{"formula": "hexagonal KGdZn₂Ge₂", "sg": "P6₃/mmc, #194", "xc": "r2SCAN", "formation energy from the elements [eV/atom]": -0.43}
{"formula": "KIrSe2", "sg": "P-3m1", "xc": "r2SCAN", "formation energy from the elements [eV/atom]": -0.77}
{"formula": "cubic Sc₂PtSn", "sg": "Fm3̄m, #225", "xc": "r2SCAN+rVV10", "formation energy from the elements [eV/atom]": -0.89}
{"formula": "monoclinic Ti₆C₅", "sg": "C2/m, #12", "xc": "r2SCAN", "formation energy from the elements [eV/atom]": -0.98}
{"formula": "trigonal Li₂BaSe₂", "sg": "P3̄m1, #164", "xc": "r2SCAN", "formation energy from the elements [eV/atom]": -1.78}
{"formula": "Th6Mn23-type Lu₆Fe₂₃", "xc": "r2SCAN", "formation energy from the elements [eV/atom]": -0.07}
{"formula": "orthorhombic HfAsTe", "sg": "Immm, #71", "xc": "r2SCAN+D4", "formation energy from the elements [eV/atom]": -0.92}
{"formula": "monoclinic Bi₂CoMnO₆", "sg": "C2/c, #15", "xc": "r2SCAN+U", "formation energy from the elements [eV/atom]": -1.51}